First-principles data

The carbon–vacancy complex (CN–VAl) in 2H-AlN (net spin 0 μB at charge 0 and 1 μB at charge -1, in a metastable form at charge -1) was studied in DD-r2SCAN + one-dimensional multiphonon theory with HSE06 coupling (remark: it has rearranged away from the named sites; one charge is never the lowest (negative U); the same atoms are lower as another defect; from an extrapolated curve; depends on where the coupling is taken; such values missed their lab check badly, and real capture can be far faster), where its direct multiphonon capture cross-section at 300 K (electron capture at charge 0) equals 6e-18 cm². A gold atom occupying a gallium lattice site (AuGa) in monoclinic Ga₂O₃ (on the Ga site with 6 O neighbours at a mean 2.00 Å, net spin 0 μB at charge +2 and 1 μB at charge +1) was studied in r2SCAN + one-dimensional multiphonon theory with HSE06 coupling (remark: the host also self-traps holes; the repulsion is overstated; such values missed their lab check badly, and real capture can be far faster), where its direct multiphonon capture cross-section at 300 K (hole capture at charge +1) equals 9e-21 cm². The aluminum–oxygen complex (Al(Ga)–Oᵢ) in GaInO₄Zn [P2/m] (with its cations ordered, net spin 1 μB at charge -1 and 0 μB at charge -2, in a metastable form at charge -2) was studied in r2SCAN + one-dimensional multiphonon theory with HSE06 coupling (remark: one charge is never the lowest (negative U); the pair isn't bound at some charges; one vibration describes it poorly; such values missed their lab check badly, and real capture can be far faster), where its direct multiphonon capture cross-section at 300 K (electron capture at charge -1) equals 2.5e-21 cm². The boron–hydrogen complex (B(C)–Hᵢ) in 4H-CSi [P6₃mc] (on the quasi-cubic site of C, net spin 1 μB at charge -1 and 0 μB at charge -2) was studied in HISS + one-dimensional multiphonon theory with HSE06 coupling (remark: one charge is never the lowest (negative U); the pair isn't bound at some charges; one vibration describes it poorly; such values missed their lab check badly, and real capture can be far faster), where its direct multiphonon capture cross-section at 300 K (electron capture at charge -1) equals 2.4e-18 cm². A cobalt atom occupying a magnesium lattice site (CoMg) in rock salt MgO (net spin 0 μB at charge +1 and 1 μB at charge 0, in a metastable form at charge 0) was studied in HSE06 + one-dimensional multiphonon theory (remark: the spin is unsure; a lower electronic state was found; a real capture probably passes through an excited state; other routes probably dominate; depends on where the coupling is taken; such values missed their lab check badly, and real capture can be far faster), where its direct multiphonon capture cross-section at 300 K (hole capture at charge 0) equals 1.9e-21 cm², its direct multiphonon capture cross-section at 150 K (hole capture at charge 0) equals 2e-21 cm², its direct multiphonon capture cross-section at 450 K (hole capture at charge 0) equals 2.3e-21 cm², its direct multiphonon capture coefficient at 300 K (hole capture at charge 0) equals 1.5e-14 cm³/s and its activation energy of the capture cross-section near 300 K (hole capture at charge 0) equals 0.01 eV. The magnesium–vacancy complex (MgGa–VGa) in alpha-GaN (net spin 2 μB at charge -2 and 1 μB at charge -3) was studied in r2SCAN + one-dimensional multiphonon theory with HSE06 coupling (remark: the pair isn't bound at some charges; from an extrapolated curve; such values missed their lab check badly, and real capture can be far faster), where its direct multiphonon capture cross-section at 300 K (electron capture at charge -2) equals 2.1e-20 cm². Within HISS + one-dimensional multiphonon theory with HSE06 coupling, the carbon–vacancy complex (CSi–VO) in quartz (O₂Si) [P3₂21] (net spin 1 μB at charge +1 and 0 μB at charge 0, in a metastable form at charge 0) (remark: one charge is never the lowest (negative U); one vibration describes it poorly; from an extrapolated curve; other routes probably dominate; such values missed their lab check badly, and real capture can be far faster) is found to have a direct multiphonon capture cross-section at 300 K (hole capture at charge 0) of 2.8e-15 cm². Within HISS + one-dimensional multiphonon theory with HSE06 coupling, an aluminum atom occupying a titanium lattice site (AlTi) in anatase (O₂Ti) (net spin 2 μB at charge +1 and 1 μB at charge 0) (remark: the same atoms are lower as another defect; the carrier changes its orbital on the way; from an extrapolated curve; other routes probably dominate; such values missed their lab check badly, and real capture can be far faster) is found to have a direct multiphonon capture cross-section at 300 K (electron capture at charge +1) of 6.8e-21 cm². Within HSE06 + one-dimensional multiphonon theory, the arsenic–arsenic complex (AsSi–AsSi) in diamond cubic Si (net spin 0 μB at charge +2 and 1 μB at charge +1) (remark: the pair isn't bound at some charges; other routes probably dominate; such values missed their lab check badly, and real capture can be far faster) is found to have a direct multiphonon capture cross-section at 300 K (hole capture at charge +1) of 6.8e-24 cm², a direct multiphonon capture cross-section at 450 K (hole capture at charge +1) of 2.7e-23 cm², a direct multiphonon capture coefficient at 300 K (hole capture at charge +1) of 1.1e-16 cm³/s and an activation energy of the capture cross-section near 300 K (hole capture at charge +1) of 0.10 eV. Within DD-r2SCAN + one-dimensional multiphonon theory with HSE06 coupling, C on S's site in 2H-WS2 [P63/mmc] (net spin 0 μB at charge 0 and 1 μB at charge -1) (remark: from an extrapolated curve; other routes probably dominate; such values missed their lab check badly, and real capture can be far faster) is found to have a direct multiphonon capture cross-section at 300 K (hole capture at charge -1) of 1e-17 cm². Within r2SCAN + one-dimensional multiphonon theory with HSE06 coupling, Pd on Ga's site in CuAu-I ordered InGaAs2 [P-4m2] (net spin 0 μB at charge +1 and 1 μB at charge 0) (remark: from an extrapolated curve; other routes probably dominate; such values missed their lab check badly, and real capture can be far faster) is found to have a direct multiphonon capture cross-section at 300 K (electron capture at charge +1) of 2e-21 cm². A nickel atom occupying a germanium lattice site (NiGe) in rutile GeO₂ (net spin 0 μB at charge 0 and 1 μB at charge -1) was studied in r2SCAN + one-dimensional multiphonon theory with HSE06 coupling (remark: from an extrapolated curve; such values missed their lab check badly, and real capture can be far faster), where its direct multiphonon capture cross-section at 300 K (electron capture at charge 0) equals 1.5e-17 cm². Within HISS + one-dimensional multiphonon theory with HSE06 coupling, a rhodium atom occupying a hafnium lattice site (RhHf) in HfO₄Zr [Pc] (net spin 1 μB at charge -4 and 0 μB at charge -5, in a metastable form at charge -5) (remark: it has rearranged away from the named sites; one charge is never the lowest (negative U); the repulsion is overstated; such values missed their lab check badly, and real capture can be far faster) is found to have a direct multiphonon capture cross-section at 300 K (electron capture at charge -4) of 1.5e-23 cm². Sr on Hf's site in HfO2 [Pca21] (net spin 1 μB at charge -1 and 0 μB at charge -2) was studied in HSE06 + one-dimensional multiphonon theory (remark: one charge is never the lowest (negative U); from an extrapolated curve; near or past the s-wave limit, so it only shows fast capture; such values missed their lab check badly, and real capture can be far faster), where its direct multiphonon capture cross-section at 300 K (hole capture at charge -2) equals 1.5e-13 cm², its direct multiphonon capture cross-section at 150 K (hole capture at charge -2) equals 3.4e-13 cm², its direct multiphonon capture cross-section at 450 K (hole capture at charge -2) equals 8.8e-14 cm², its direct multiphonon capture coefficient at 300 K (hole capture at charge -2) equals 9.4e-07 cm³/s and its activation energy of the capture cross-section near 300 K (hole capture at charge -2) equals -0.03 eV. Within DD-r2SCAN + one-dimensional multiphonon theory with HSE06 coupling, the boron–vacancy complex (BGa–VAs) in zinc blende AsGa [F4̄3m] (net spin 1 μB at charge 0 and 0 μB at charge -1, in a metastable form at charge 0) (remark: the same atoms are lower as another defect; a lower electronic state was found; the pair isn't bound at some charges; one vibration describes it poorly; the carrier moves to other atoms on the way, and a lower barrier may exist; other routes probably dominate; such values missed their lab check badly, and real capture can be far faster) is found to have a direct multiphonon capture cross-section at 300 K (hole capture at charge -1) of 9.7e-23 cm². Within r2SCAN + one-dimensional multiphonon theory with HSE06 coupling, the nitrogen–vacancy complex (NO–VZn) in wurtzite OZn (net spin 0 μB at charge +3 and 1 μB at charge +2, in a metastable form at charge +2) (remark: it has rearranged away from the named sites; the same atoms are lower as another defect; one charge is never the lowest (negative U); from an extrapolated curve; such values missed their lab check badly, and real capture can be far faster) is found to have a direct multiphonon capture cross-section at 300 K (electron capture at charge +3) of 8.4e-15 cm².